We ran PET-OMat corrected by r²SCAN on NdCuW2O8 (P-1) and found that its size of the mean linear thermal expansion from 300 to 1200 K is 7.8 10⁻⁶/K.